With r2SCAN + one-dimensional multiphonon theory with HSE06 coupling, we obtain for selenium replacing oxygen (Se_O) in IGZO [P2/m] (cation-ordered structure, O site coordinated by 1 Ga + 3 In, average distance 2.15 Å, total magnetic moment 1 μB for q = +1 and 0 μB for q = 0, metastable configuration for q = +1) (remark: one charge is never the lowest (negative U); other routes probably dominate; depends on where the coupling is taken; such values missed their lab check badly, and real capture can be far faster) a direct multiphonon capture cross-section at 300 K (electron capture at charge +1) of 1.5e-21 cm². With r2SCAN + one-dimensional multiphonon theory with HSE06 coupling, we obtain for mercury replacing hafnium (Hg_Hf) in baddeleyite-type hafnium oxide (net magnetization 1 μB (q = +1), 0 μB (q = 0)) (remark: the host also self-traps holes; such values missed their lab check badly, and real capture can be far faster) a direct multiphonon capture cross-section at 300 K (hole capture at charge 0) of 2.3e-15 cm². With DD-r2SCAN + one-dimensional multiphonon theory with HSE06 coupling, we obtain for an interstitial silver atom (Agᵢ) in alpha-quartz silica [P3₂21] (spin-polarized, total moment 1 μB at charge state 0 and 0 μB at charge state -1, not the lowest-energy structure but a metastable one at charge state -1) (remark: one charge is never the lowest (negative U); near or past the s-wave limit, so it only shows fast capture; such values missed their lab check badly, and real capture can be far faster) a direct multiphonon capture cross-section at 300 K (electron capture at charge 0) of 3.8e-16 cm². Calculations on arsenic on the indium site (As_In) in CuAu-I ordered In₀.₅Ga₀.₅As [P4̄m2] (net magnetization 0 μB (q = +2), 1 μB (q = +1)) with DD-r2SCAN + one-dimensional multiphonon theory with HSE06 coupling (remark: depends on where the coupling is taken; such values missed their lab check badly, and real capture can be far faster) yield a direct multiphonon capture cross-section at 300 K (hole capture at charge +1) of 1.2e-17 cm². With r2SCAN + one-dimensional multiphonon theory with HSE06 coupling, we obtain for a vacancy on the oxygen sublattice (V_O) in monoclinic gallium oxide (O site with Ga coordination number 3 and average bond distance 1.91 Å, supercell moment 1 μB for charge +1, 0 μB for charge 0, metastable atomic arrangement for charge 0) (remark: one charge is never the lowest (negative U); from an extrapolated curve; near or past the s-wave limit, so it only shows fast capture; such values missed their lab check badly, and real capture can be far faster) a direct multiphonon capture cross-section at 300 K (electron capture at charge +1) of 2.6e-12 cm². With HSE06 + one-dimensional multiphonon theory, we obtain for nickel replacing silicon (Ni_Si) in 3C-silicon carbide (net magnetization 1 μB (q = +1), 2 μB (q = 0)) (remark: from an extrapolated curve; such values missed their lab check badly, and real capture can be far faster) a direct multiphonon capture cross-section at 300 K (hole capture at charge 0) of 4.4e-16 cm², a direct multiphonon capture cross-section at 150 K (hole capture at charge 0) of 5e-16 cm², a direct multiphonon capture cross-section at 450 K (hole capture at charge 0) of 4.7e-16 cm², a direct multiphonon capture coefficient at 300 K (hole capture at charge 0) of 3.9e-09 cm³/s and an activation energy of the capture cross-section near 300 K (hole capture at charge 0) of 0.00 eV. Calculations on selenium replacing nitrogen (Se_N) in beta-silicon nitride (N site with Si coordination number 3 and average bond distance 1.74 Å, supercell moment 0 μB for charge +1, 1 μB for charge 0, metastable atomic arrangement for charge 0) with HISS + one-dimensional multiphonon theory with HSE06 coupling (remark: one charge is never the lowest (negative U); from an extrapolated curve; near or past the s-wave limit, so it only shows fast capture; such values missed their lab check badly, and real capture can be far faster) yield a direct multiphonon capture cross-section at 300 K (electron capture at charge +1) of 1.6e-12 cm². Calculations on gallium on the nitrogen site (Ga_N) in wurtzite gallium nitride [P6₃mc] (net magnetization 1 μB (q = -1), 0 μB (q = -2)) with r2SCAN + one-dimensional multiphonon theory with HSE06 coupling (remark: the carrier changes its orbital on the way; one charge would lose its carrier to a band; other routes probably dominate; such values missed their lab check badly, and real capture can be far faster) yield a direct multiphonon capture cross-section at 300 K (electron capture at charge -1) of 3.3e-23 cm². Calculations on zinc replacing silicon (Zn_Si) in sinoite (disilicon dinitride oxide) (net magnetization 1 μB (q = -1), 0 μB (q = -2)) with DD-r2SCAN + one-dimensional multiphonon theory with HSE06 coupling (remark: from an extrapolated curve; other routes probably dominate; such values missed their lab check badly, and real capture can be far faster) yield a direct multiphonon capture cross-section at 300 K (hole capture at charge -2) of 4e-18 cm². Calculations on phosphorus replacing aluminum (P_Al) in α-alumina [R3̄c] (net magnetization 1 μB (q = +1), 0 μB (q = 0)) with r2SCAN + one-dimensional multiphonon theory with HSE06 coupling (remark: one charge is never the lowest (negative U); such values missed their lab check badly, and real capture can be far faster) yield a direct multiphonon capture cross-section at 300 K (hole capture at charge 0) of 3.4e-20 cm². Calculations on manganese replacing lanthanum (Mn_La) in A-type lanthanum oxide (net magnetization 2 μB (q = +2), 3 μB (q = +1)) with HISS + one-dimensional multiphonon theory with HSE06 coupling (remark: one charge is never the lowest (negative U); the carrier changes its orbital on the way; the host also self-traps holes; from an extrapolated curve; such values missed their lab check badly, and real capture can be far faster) yield a direct multiphonon capture cross-section at 300 K (hole capture at charge +1) of 3.8e-17 cm². Calculations on an interstitial zirconium atom (Zrᵢ) in diamond cubic silicon (net magnetization 3 μB (q = +1), 2 μB (q = 0)) with HISS + one-dimensional multiphonon theory with HSE06 coupling (remark: the spin is unsure; from an extrapolated curve; other routes probably dominate; such values missed their lab check badly, and real capture can be far faster) yield a direct multiphonon capture cross-section at 300 K (electron capture at charge +1) of 7.4e-15 cm². With HISS + one-dimensional multiphonon theory with HSE06 coupling, we obtain for magnesium replacing hafnium (Mg_Hf) in ordered Hf₀.₅Zr₀.₅O₂ [Pc] (spin-polarized, total moment 1 μB at charge state +1 and 0 μB at charge state 0, not the lowest-energy structure but a metastable one at charge state 0) (remark: the same atoms are lower as another defect; the host also self-traps holes; such values missed their lab check badly, and real capture can be far faster) a direct multiphonon capture cross-section at 300 K (hole capture at charge 0) of 8.2e-15 cm². With DD-r2SCAN + one-dimensional multiphonon theory with HSE06 coupling, we obtain for the vacancy-fluorine pair (V_Si–Fᵢ) in zinc blende Si₀.₅Ge₀.₅ [F4̄3m] (ordered alloy, total magnetic moment 0 μB for q = +1 and 1 μB for q = 0) (remark: the same atoms are lower as another defect; the carrier changes its orbital on the way; such values missed their lab check badly, and real capture can be far faster) a direct multiphonon capture cross-section at 300 K (hole capture at charge 0) of 7e-15 cm².